Task: estimate the PBEsol+U result for wurtzite ZnSe [P63mc] (+1% uniaxial strain along [11-20], other dimensions held).
Answer: static dielectric constant 9.9
In the lab, unstrained ZnSe (phase not stated) shows a static permittivity of 9.1 (single crystal, low frequency, cubic).

Task: estimate the r2SCAN result for magnesium telluride (MgTe) [Cm].
Answer: static dielectric constant 7.3
When MgTe (β, wurtzite, P63mc) is measured, the static permittivity is 6.1.

Q: What does PBEsol give for Ba₂CaB₂O₆ [R3̄m]?
A: The static dielectric constant is 12.8.

Q: What does PBEsol give for orthorhombic barium disilicide ((010) in-plane biaxial strain of +1.6%) (remark: doubtful)?
A: The static dielectric constant is 20.2.